surface step SiH4* + F* → SiH3* + HF* on the Si-terminated (111) surface of C54 TiSi2 with 15.4 pre-adsorbed F per nm², A = 1.36 nm² | harmonic transition-state theory on optB88-vdW//rev-vdW-DF2 (remark: the same calculation in rev-vdW-DF2 missed its lab check on clean surfaces' barriers; the surface itself rearranges; the layer rearranges into a lower form than its reference; the layer has a lower arrangement that the search missed; may include a further rebuilding of the surface; the products may have a lower form, or attract; a lower path may have been missed; may be too fast, as any rise to the separated fragments isn't counted) | log10 of the backward rate constant in s⁻¹ (300 °C, per site at unit coverages): 12.5
α-alumina (space group R-3c, #167), F_O center, total magnetic moment 0 μB for q = +1 and 1 μB for q = 0 | HISS (remark: one charge is never the lowest (negative U); such values missed their lab check) | relaxation energy (charge +1, from the geometry of charge 0): 2.86 eV | Huang Rhys factor (charge +1, from the geometry of charge 0): 47 | effective phonon energy (charge +1, along the +1/0 configuration coordinate): 56 meV | effective phonon energy (charge 0, along the +1/0 configuration coordinate): 53 meV | emission width at 0 K (hole capture at charge 0): 0.94 eV
clean m-HfO2(001), C atom (bonded to 3 H and C; one of 2 alike) of intact adsorbed iPrOH, areal coverage of 0.95 per square nanometer | r2SCAN+rVV10 (remark: the surface is metastable, as it has a lower form; at best metastable, as a reacted form is lower; a bond of the surface opens) | bond length C-H: 1.09 Å | bond length C-C: 1.51 Å | height above the adsorbate-free surface's top heavy atom: 2.5 Å
amorphous In-Ga-Zn oxide (In:Ga:Zn = 1:3:6), O atom (bonded to 1 Ga and 2 Zn at 1.82 to 1.93 Å), defect-free, quenched sample 6 | LAK on r2SCAN geometries (remark: such values missed their lab check; a learned potential made the glass) | quadrupole coupling C_Q of ¹⁷O: 4.61 MHz
Mg at the Σ7(321)[-111] symmetric tilt GB in fcc Ir, substitutional solute on the Ir site, 3.62 atoms nm⁻² | DFT-r2SCAN (remark: the solute changed the boundary's structure) | shortest Mg-Ir distance: 2.66 Å | Bader charge of the Mg solute: 1.65 e | expansion normal to the boundary, relative to the clean one: 0.07 Å
amorphous SiO2 of ordinary density, built by bond switching, reaction Si-O + HBr → Si-Br + H-O of one molecule with one Si-O bond, at one 1.6 Å bond picked as typical, with the attacked Si bonded to 4 O, and the leaving O to 2 Si at an angle of 155° to the bond | r2SCAN+rVV10 (remark: the glass is a bond-switching model) | zero-point correction to the energy of the molecule beside the bond before it reacts (relative to the free gas and the empty glass): 0.06 eV
aqueous [Te(C4H4O6)(OH)2], seesaw, singlet, ligand bound by 1 alcohol O and 1 carboxyl O, protonated at alcohol O and carboxyl O; ligand, in any protonation state: L-tartrate | B3LYP-D4/C-PCM with no outer waters | bond length from Te to the ligand's alcohol O: 1.977 Å | bond length from Te to the ligand's carboxyl O: 2.212 Å | shortest bond length from Te to hydroxide: 1.975 Å | longest bond length from Te to hydroxide: 1.988 Å
amorphous In-Ga-Zn oxide (In:Ga:Zn = 10:1:1), 12 O atoms (those within 4 Å of the defect) at an O vacancy (charge 0; the missing O was bonded to 2 Ga and 1 Zn; nearest metals Ga at 1.5 Å, Ga at 1.7 Å, Zn at 2.1 Å, Ga at 3.2 Å and In at 3.5 Å) | DFT-r2SCAN (remark: not checked against measurements; a learned potential made the glass; it may ionize in a larger cell) | mean initial-state O 1s binding-energy shift (relative to the same atoms without the defect): -0.04 eV
the gas-phase ligand exchange RuH(O)F3 + BH3 → RuH2(O)F2 + BH2F | PW6B95-D3(BJ)//ωB97X-D3(BJ) (remark: not checked against measurements; a species has a lower, rearranged form) | reaction enthalpy at 298 K: -189.1 kJ/mol
amorphous Ga-Zn-O with Ga:Zn = 1:1, Ga atom (bonded to 4 O; 3.98 Å from the defect) at an O vacancy holding two H (charge +2; as one H on metal and a hydroxyl; the missing O was bonded to 2 Ga and 1 Zn; nearest metals Ga at 1.7 Å, Ga at 1.9 Å, Zn at 2.3 Å, Zn at 2.7 Å and Ga at 3.4 Å) | DFT-r2SCAN (remark: not checked against measurements; a learned potential made the glass; without the cell's charged background, about 0.2 eV higher per unit of positive charge; with the core hole its sign may differ) | initial-state Ga 1s binding-energy shift (relative to its element's mean in the defect-free film): 0.02 eV | initial-state Ga 1s binding-energy shift (relative to the same atom without the defect): 0.07 eV
trigonal yttrium oxyfluoride, Ir_Y center | DFT-HSE06 | distance from the Ir atom to its nearest neighbour, O (charge -1): 1.96 Å | displacement of the Ir atom from the lattice site (charge -1): 1.11 Å | distance from the Ir atom to its nearest neighbour, O (charge -2): 2.02 Å | displacement of the Ir atom from the lattice site (charge -2): 1.26 Å
ZB gallium arsenide, Ga_As center, total magnetic moment 1 μB for q = -1 and 0 μB for q = -2 | DFT-r2SCAN | mass-weighted displacement ΔQ between the charge states (-1/-2): 2.19 amu^½ Å | largest displacement of an atom between the charge states (-1/-2): 0.09 Å
amorphous InGaZnO_x (In/Ga/Zn molar ratio 2/1/2), O atom (bonded to 2 In and 1 Ga at 1.85 to 2.25 Å), defect-free, melt-quenched sample 7 | r2SCAN with semicore states (remark: such values missed their lab check; a learned potential made the glass) | quadrupole coupling C_Q of ¹⁷O: 4.60 MHz
SiHCl2–Cl bond-breaking step SiHCl3* → SiHCl2* + Cl* on Si-terminated Mo3Si(110) with 3.7 N(CH3)2 nm⁻² preadsorbed, A = 1.35 nm² | r2SCAN+rVV10//rev-vdW-DF2 (remark: the same calculation in rev-vdW-DF2 missed its lab check on clean surfaces' barriers; the barrier may be too high, as the path starts above the reactants' lowest state; the search may have missed a lower arrangement of the layer; a lower path may have been missed; DFT didn't follow the whole path) | activation barrier from the adsorbed reactant: 1.10 eV | energy of the transition state relative to the gas-phase reactant: 0.72 eV
amorphous InGaZnO_x (In/Ga/Zn molar ratio 1/4/1), Zn atom (with a share of the trapped electrons; neighbours O at 1.95, 1.98 and 2.02 Å; nearest metal In at 2.63 Å; 2.2 Å from the defect) at an O vacancy holding one H (charge -1; as H on metal; the missing O was bonded to 1 In, 1 Ga and 1 Zn; nearest metals Ga at 1.7 Å, In at 2.0 Å, Zn at 2.2 Å, Ga at 3.2 Å and Ga at 3.7 Å) | DFT-r2SCAN (remark: such values missed their lab check; a learned potential made the glass; metals trap two of the electrons, and in HSE06 such forms are almost never as stable as charge +1; the sign means little, as η is near 1) | quadrupole coupling C_Q of ⁶⁷Zn: 25.0 MHz | field-gradient asymmetry η: 0.93
β-Si3N4 (space group P63/m), P on Si's site next to interstitial O, net spin 1 μB at charge -2 and 0 μB at charge -3, in a metastable form at charge -3 | DD-r2SCAN (remark: one charge is never the lowest (negative U)) | transition level above valence band (-2/-3): 5.41 eV | transition level below conduction band (-2/-3): 1.54 eV
gaseous norbornadiene, name: bicyclo[2.2.1]hepta-2,5-diene | binary-encounter-Bethe (BEB) theory on G0W0 levels//ωB97X-D3(BJ) (remark: not checked against measurements) | electron-impact ionization rate coefficient (Maxwellian electrons, kT = 2 eV): 5.5e-16 m³/s | electron-impact ionization rate coefficient (Maxwellian electrons, kT = 3 eV): 4e-15 m³/s | electron-impact ionization rate coefficient (Maxwellian electrons, kT = 5 eV): 2.5e-14 m³/s | electron-impact ionization rate coefficient (Maxwellian electrons, kT = 10 eV): 1.2e-13 m³/s
zinc-blende Si0.5Ge0.5 (space group F-43m, #216), Ag_Si center, an ordered alloy, charge 0, spin 1/2, about Cs symmetry, nucleus: Si with 4 Ge at 2.38 to 2.40 Å, 4.67 Å from the atom with the most spin, mean of 2 alike | DD-PBE0 on HSE06 geometries (remark: not the lowest state that a search found; not HSE06's ground state; may be spin-contaminated; sensitive to the k-mesh; rough, as it's sensitive to the k-mesh; the isotropic part lacks core polarization) | isotropic ²⁹Si hyperfine coupling a: -10.1 MHz | axial ²⁹Si hyperfine coupling b (A∥ = a + 2b): -3.51 MHz
clean (110) surface of tantalum, O atom (bonded to C, and to 3 Ta of the surface; one of 4 alike) of intact adsorbed Mo(CO)6, areal coverage of 0.81 per square nanometer | r2SCAN+rVV10 | bond length O-C: 1.39 Å | shortest bond length O-Ta (to the surface): 2.23 Å | longest bond length O-Ta (to the surface): 2.28 Å | height above the adsorbate-free surface's top heavy atom: 1.5 Å
amorphous In-Zn-O with In:Zn = 2:1, In atom (bonded to 5 O at 2.03 to 2.23 Å), defect-free, melt-quenched sample 5 | LAK on r2SCAN geometries (remark: such values missed their lab check, which had only other elements; a learned potential made the glass) | quadrupole coupling C_Q of ¹¹⁵In: -224 MHz
Ti(CH3)Cl3(ad) + Al(N(CH3)2)3(ad) → Ti(CH3)Cl2(ad) + Al(N(CH3)2)3Cl(ad) on Al3Ti(110) (Al-terminated) | rev-vdW-DF2 (remark: this method missed its lab check) | activation barrier from the separately adsorbed reactants: 1.34 eV
wurtzite zinc oxide (space group P63mc, #186), Li_Zn-Li_i associate, charge 0, atom: Li with 3 O at 1.81 to 1.96 Å, 1 Li at 2.07 Å and 4 Zn at 2.58 to 2.67 Å, part of the defect | r2SCAN ΔSCF (remark: such values missed their lab check, which had only other elements) | core-level Li 1s binding-energy shift (relative to Li on Zn's site at charge -1): 1.64 eV | initial-state part of the Li 1s shift (relative to Li on Zn's site at charge -1): 1.87 eV | final-state (screening) part of the Li 1s shift (relative to Li on Zn's site at charge -1): -0.23 eV
adsorbate-free InP(110), reaction Zn (adatom) + In (top layer) → Zn (top layer) + In (adatom) (incorporation of an adatom), surface supercell of 1.47 nm² | HSE06-D3(BJ)//r2SCAN+rVV10 (remark: not checked against measurements) | incorporation energy (negative if favourable): -0.66 eV
amorphous In-Ga-Zn oxide (In:Ga:Zn = 2:1:3), 11 non-hydroxyl O atoms (those within 4 Å of the defect) at interstitial H (charge -1; as a hydroxyl; nearest metals Zn at 2.4 Å, Ga at 2.5 Å, Ga at 2.5 Å, Ga at 2.6 Å and Zn at 3.3 Å) | DFT-r2SCAN (remark: not checked against measurements; a learned potential made the glass; metals trap two of the electrons, and in HSE06 such forms are almost never as stable as charge +1; includes a lasting rearrangement of the glass; without the cell's charged background, about 0.2 eV higher per unit of positive charge) | mean initial-state O 1s binding-energy shift (relative to the same atoms without the defect): -0.07 eV
surface decomposition of AlH2(CH2CHCH2)* to AlH(CH2CHCH2)* + H* on the Al termination of NiAl(100) | r2SCAN+rVV10//rev-vdW-DF2 (remark: this method puts whole depositions too far uphill) | reaction energy (each species adsorbed separately): 0.04 eV
CoSi2(111) with Si–Co–Si trilayer termination and 0.9 Br atoms nm⁻² adsorbed on the initially clean surface, cell area 1.10 nm² | r2SCAN+rVV10 (remark: from a provisional projection) | mean ICOHP of the intact back bonds to Co before the modification (surface Si bonded to 1 Br of the added atoms): -2.43 eV | mean ICOHP of the intact back bonds to Co after the modification (surface Si bonded to 1 Br of the added atoms): -2.24 eV
wet-etch scission of the Si-O bond in the silicon oxynitride cluster Si(NH2)3-OSiH3 by HF plus H3PO4, reactants plus 3 explicit H2O, preformed etchant complex conc. 1 M, associative mechanism | ωB97M-V/SMD//B3LYP-D4 (remark: this method missed its lab check) | electronic energy of the third intermediate relative to the separated reactants (adduct): -147.6 kJ/mol | electronic energy of the fourth transition state relative to the separated reactants (Si-O forms and H transfer): -135.0 kJ/mol | electronic energy of the fourth intermediate relative to the separated reactants (adduct): -237.2 kJ/mol | electronic energy of the fifth transition state relative to the separated reactants (Si-O breaks and 2 H transfers): -134.6 kJ/mol | electronic energy of the product complex relative to the separated reactants: -172.2 kJ/mol
KNbO3 with the perovskite structure, epitaxial (110) film at 0% misfit strain, R3m symmetry, apc ≤ bpc, single-domain state at 0 K, strain held fixed | r2SCAN+rVV10 with PBEsol's Born charges and ε∞ (remark: this method missed its lab check; the cell is polar, so this may be a frozen ferroelectric's response; one mode may be slightly unstable) | lowest principal static permittivity: 27.4 | middle principal static permittivity: 48.1 | highest principal static permittivity: 48.5
Ni(CH2CHCH2)(CH2CHCH) adsorbed on Al-terminated Ni2Al3(10-11) | optB88-vdW//rev-vdW-DF2 (remark: the same calculation in rev-vdW-DF2 missed its lab check) | formation energy (against Ni(s), CH4(g) and H2(g)): 3.56 eV
MgSiO3 in the amorphous state, reaction Mg-O + H2 → Mg-H + H-O of one molecule with one Mg-O bond, minimum encountered when sampling such bonds | r2SCAN+rVV10 (remark: barely checked against measurements; a learned potential made the glass; probably about 0.2 eV too low, to judge by coupled cluster on molecules; the search is unsure in glasses with a metal; includes a lasting rearrangement of the glass; a higher saddle may lie on the way) | transition-state energy (relative to the free gas and the empty glass): 1.21 eV
LaCl3(10-10), ligand transfer Cl* + Zn(C2H5)2 → C2H5* + ZnCl(C2H5), which hands C2H5 to a top La atom (originally bonded to 8 Cl), cell area 1.96 nm² | r2SCAN+rVV10 (remark: this method missed its lab check on barriers; a lower path may exist) | activation barrier (from the adsorbed state): 1.31 eV | transition-state energy (relative to the separated reactants): 0.40 eV | reverse barrier (from the adsorbed products): 0.41 eV | overall barrier (largest rise from any state to a later one, desorption included): 1.90 eV
adsorbed RhCp on the Rh(100) surface, A = 1.82 nm² | r2SCAN+rVV10//rev-vdW-DF2 (remark: not checked against measurements) | mean formation energy per adsorbate (5.5 per nm², against Rh(s), CH4(g) and H2(g)): 5.97 eV